Q: What does PBE+U give for tetragonal barium europium fluoride Ba3EuF8 (P4mm)?
A: The heat of formation is -4.12 eV/atom.

Task: estimate the rev-vdW-DF2 result for hexagonal WMoSe2Te2 (P-6m2) (+2% uniaxial strain along [11-20]).
Answer: lattice parameter c 13.56 Å, density 8.286 g/cc, mean distance to the closest neighbouring atom 2.635 Å, smallest first-neighbour distance of tellurium 2.706 Å, longest center-to-vertex distance in the Te coordination polyhedron 2.719 Å and mean strain normal to the load axis -0.416 %

Task: estimate the DFT-PBEsol result for TaV3O8 (Amm2).
Answer: volume per atom 12.0 A^3/atom

Task: estimate the DFT-PBEsol result for an atomically thin sheet of Zr4S5Se3.
Answer: mean distance to the closest neighbouring atom 2.574 Å, thickness t measured between outermost atomic centres 3.286 Å, cell length a 3.675 Å, length of lattice vector b 12.71 Å and average nearest-neighbor distance at the 6-coordinate Zr site 2.595 Å

Task: estimate the DFT-PBEsol result for BaAl4 (I4/mmm) (+1.5% biaxial strain in the (001) plane).
Answer: volume per atom 23.5 A^3/atom

Q: What does DFT-PBE give for hexagonal titanium cobalt silicide TiCoSi (P-62m) (remark: without LO-TO splitting)?
A: The highest Γ-point phonon frequency is 435 cm^-1.

Task: estimate the PBE+U result for cubic europium neodymium boride EuNdB12 (Fm-3m).
Answer: volume per atom 10.2 A^3/atom

Task: estimate the DFT-PBE result for orthorhombic tin silicide SnSi5 (Cmc2_1).
Answer: computed bandgap 0.28 eV

Task: estimate the DFT-PBEsol result for rhombohedral tantalum niobium carbide Ta4Nb3C7 (R-3m).
Answer: DOS within ~0.4 eV of EF 0.334 states/eV per atom

Q: What does DFT-PBEsol give for orthorhombic CoCuAl intermetallic (Pmmm)?
A: The heat of formation is 0.27 eV/atom.

Experimentally, Li3CuO3 (phase not stated) has a band gap of 0.88 eV (298 K, n-type).
Task: estimate the hybrid DFT (HSE06) result for tetragonal lithium copper oxide Li3CuO3 (P4_2/mnm).
Answer: computed bandgap 2.75 eV

Measurements on MgO (Fm-3m) find a band gap of 7.8 eV (direct).
Task: estimate the hybrid DFT (HSE06) result for h-MgO (P63/mmc).
Answer: computed direct band gap 4.843 eV

Task: estimate the DFT (r2SCAN) result for tetragonal Au2Cu2InSn intermetallic (I4mm).
Answer: cell length a 4.025 Å, lattice parameter c 13.26 Å, density 11.66 g/cc and mean distance to the closest neighbouring atom 2.692 Å

Q: What does DFT-PBE give for orthorhombic LiH2OCl (Cmcm)?
A: The longest center-to-vertex distance in the Li coordination polyhedron is 2.064 Å.

Q: What does DFT (LDA) give for ScPb2SbO6 (Fm-3m)?
A: The hole effective mass (harmonic mean over directions) is 0.536 m0.

Q: What does DFT-PBEsol give for trigonal In2NAs (P3m1) (on the lattice of In2NP)?
A: The mean distance to the closest neighbouring atom is 2.255 Å and the average nearest-neighbor distance at the 4-coordinate As site is 2.522 Å.

Q: What does DFT (LDA) give for monoclinic titanium platinum sulfide TiPtS4 (C2/m) (remark: doubtful: it includes the strain energy of another functional's geometry)?
A: The heat of formation is -1.01 eV/atom.

Task: estimate the DFT-PBE result for orthorhombic lead palladium telluride PbPd3Te4 (Pmmm).
Answer: volume per atom 31.8 A^3/atom

Q: What does CHGNet 0.3.0 (machine-learned potential) give for Ge3Si5 (Amm2) (+3% biaxial strain in the (001) plane) (remark: without LO-TO splitting)?
A: The highest Γ-point phonon frequency is 361 cm^-1.

Q: What does MACE-MPA-0 (machine-learned potential) give for orthorhombic strontium scandium hafnium oxide SrSc2HfO6 (Pmc2_1) (remark: without LO-TO splitting)?
A: The highest Γ-point phonon frequency is 658 cm^-1.

Q: What does DFT (r2SCAN) give for hexagonal titanium chromium nitride TiCrN2 (P-6m2) (at 4 GPa)?
A: The cell length a is 2.846 Å, the lattice parameter c is 5.031 Å, the density is 6.016 g/cc, the mean distance to the closest neighbouring atom is 2.057 Å and the average nearest-neighbor distance at the 6-coordinate Cr site is 2.044 Å.

Task: estimate the PBE0@PBE result for an atomically thin sheet of WMo2S4TeSe (-3% biaxial strain in its plane).
Answer: computed direct band gap 2.884 eV

Q: What does DFT-PBEsol give for rhombohedral cadmium zinc telluride CdZnTe2 (R3m) (-2.25% biaxial strain in the (0001) plane) (remark: without LO-TO splitting)?
A: The highest Γ-point phonon frequency is 187 cm^-1.

Q: What does WC give for rhombohedral Nb3Mo3PtAl intermetallic (R3)?
A: The DOS within ~0.2 eV of EF is 1.190 states/eV per atom.

Q: What does DFT (LDA) give for trigonal Zn2SeTe (P3m1)?
A: The hole effective mass (harmonic mean over directions) is 0.200 m0, the shear modulus (VRH average) is 27.54 GPa, the polycrystalline Young's modulus (Hill) is 71.86 GPa, the elastic stiffness constant C11 is 100.1 GPa and the elastic stiffness constant C12 is 45.46 GPa.

Q: What does DFT (LDA) give for Sn3Ge4C (P3m1) (-2.25% biaxial strain in the (10-10) plane, other dimensions held)?
A: The energy relative to the unstrained structure is 13.55 meV/atom and the mean in-plane stress σ∥ (positive = tensile) is -4.427 GPa.

Task: estimate the DFT-PBEsol result for Pt6CoNiSi8 (Cm) (+1% biaxial strain in the (001) plane).
Answer: DOS within ~0.4 eV of EF 0.265 states/eV per atom, energy relative to the unstrained structure 2.681 meV/atom and mean in-plane stress σ∥ (positive = tensile) 3.018 GPa

In the lab, unstrained Mg (hcp, P63/mmc) shows a highest zone-centre phonon of 7.23 THz (290 K, Γ3+ mode, from force-constant fit to measured phonon data).
Task: estimate the vdW-DF-cx result for hcp Mg (P63/mmc) (-0.8% biaxial strain in the (11-20) plane) (remark: without LO-TO splitting).
Answer: highest Γ-point phonon frequency 261 cm^-1

Task: estimate the DFT-PBE result for cubic BaSrZrHfO6 (F-43m) (remark: doubtful).
Answer: hole effective mass (harmonic mean over directions) 1.210 m0

Task: estimate the WC result for Ru2PtAg (P3m1).
Answer: DOS within ~0.4 eV of EF 0.708 states/eV per atom

Task: estimate the DFT (r2SCAN) result for tetragonal SnGeO2 (P4/nmm).
Answer: computed bandgap 1.08 eV

Task: estimate the DFT-PBE result for TiWCo4 (F-43m).
Answer: magnetization M 0.20 μB per atom